Compound & Space group & Method & Result \\
\hline
Rb2MgIBr3 & Immm & r²SCAN+rVV10 & mean Bader charge (Rb) 0.86 e; mean Bader charge (Mg) 1.71 e; mean Bader charge (I) -0.83 e; mean Bader charge (Br) -0.87 e \\
GeNb3S6 & P63/mcm & r²SCAN & mean Bader charge (Ge) 0.98 e; mean Bader charge (Nb) 1.59 e; mean Bader charge (S) -0.96 e \\
Ca3Pd9B2As & P-3m1 & r²SCAN & mean Bader charge (Ca) 1.43 e; mean Bader charge (Pd) -0.45 e; mean Bader charge (B) 0.13 e; mean Bader charge (As) -0.46 e \\
VAg2Au8 & P-1 & r²SCAN & mean Bader charge (V) 1.24 e; mean Bader charge (Ag) 0.24 e; mean Bader charge (Au) -0.21 e \\
Ba2Zn6Si3 & P-62m & r²SCAN & mean Bader charge (Ba) 1.21 e; mean Bader charge (Zn) 0.01 e; mean Bader charge (Si) -0.83 e \\
NiCuZnGa & P4mm & r²SCAN & mean Bader charge (Ni) -0.32 e; mean Bader charge (Cu) -0.17 e; mean Bader charge (Zn) 0.21 e; mean Bader charge (Ga) 0.27 e \\
Ba2MgAu4Sb3 & P-4m2 & r²SCAN+rVV10 & mean Bader charge (Ba) 1.30 e; mean Bader charge (Mg) 1.49 e; mean Bader charge (Au) -1.00 e; mean Bader charge (Sb) -0.03 e \\
CrS2 & Fd-3m & r²SCAN & mean Bader charge (Cr) 1.39 e; mean Bader charge (S) -0.69 e \\
HoNiBi & F-43m & r²SCAN & mean Bader charge (Ho) 1.51 e; mean Bader charge (Ni) -0.78 e; mean Bader charge (Bi) -0.74 e \\
Ga2Ti7O6 & C2/m & r²SCAN & mean Bader charge (Ga) -1.45 e; mean Bader charge (Ti) 1.57 e; mean Bader charge (O) -1.35 e \\
Sc4Ti3O12 & P1 & r²SCAN & mean Bader charge (Sc) 2.11 e; mean Bader charge (Ti) 2.35 e; mean Bader charge (O) -1.29 e \\
Sc2ZrNi4Ge4 & Immm & r²SCAN & mean Bader charge (Sc) 1.57 e; mean Bader charge (Zr) 1.58 e; mean Bader charge (Ni) -0.40 e; mean Bader charge (Ge) -0.78 e \\
CoRh2IrO8 & P2/m & r²SCAN+U & mean Bader charge (Co) 1.60 e; mean Bader charge (Rh) 1.70 e; mean Bader charge (Ir) 2.08 e; mean Bader charge (O) -0.88 e \\
LaInSb2 & P4/mmm & r²SCAN+rVV10 & mean Bader charge (La) 1.44 e; mean Bader charge (In) 0.06 e; mean Bader charge (Sb) -0.75 e \\
Ba2Pt4InSn & P-3m1 & r²SCAN & mean Bader charge (Ba) 1.34 e; mean Bader charge (Pt) -0.96 e; mean Bader charge (In) 0.60 e; mean Bader charge (Sn) 0.55 e \\
C6H10CuN8O6 & P-1 & r²SCAN+rVV10 & mean Bader charge (Cu) 1.10 e; mean Bader charge (C) 1.99 e; mean Bader charge (O) -1.26 e; mean Bader charge (N) -1.30 e; mean Bader charge (H) 0.49 e \\
CsCuCdF6 & Imma & r²SCAN & mean Bader charge (Cs) 0.95 e; mean Bader charge (Cu) 1.77 e; mean Bader charge (Cd) 1.52 e; mean Bader charge (F) -0.71 e \\
CuAuGe & P4/nmm & r²SCAN & mean Bader charge (Cu) 0.23 e; mean Bader charge (Au) -0.51 e; mean Bader charge (Ge) 0.29 e \\
Y10NiSb5 & Pmc21 & r²SCAN+rVV10 & mean Bader charge (Y) 1.32 e; mean Bader charge (Ni) -2.78 e; mean Bader charge (Sb) -2.08 e \\
C15H12BrClN2O3 & Cc & r²SCAN+rVV10 & mean Bader charge (C) 0.25 e; mean Bader charge (H) 0.16 e; mean Bader charge (O) -1.21 e; mean Bader charge (N) -0.84 e; mean Bader charge (Br) -0.06 e; mean Bader charge (Cl) -0.26 e \\
ZrPd3Al2 & P4/mmm & r²SCAN & mean Bader charge (Zr) 1.28 e; mean Bader charge (Pd) -1.66 e; mean Bader charge (Al) 1.85 e \\
ZrTiIn2 & P4/mmm & r²SCAN & mean Bader charge (Zr) 0.89 e; mean Bader charge (Ti) 0.83 e; mean Bader charge (In) -0.86 e \\
Ti4Co3Zn & Pmmm & r²SCAN & mean Bader charge (Ti) 1.28 e; mean Bader charge (Co) -1.35 e; mean Bader charge (Zn) -1.06 e \\
Ti3Cr2Si3 & P63/mcm & r²SCAN & mean Bader charge (Ti) 1.12 e; mean Bader charge (Cr) 0.38 e; mean Bader charge (Si) -1.38 e \\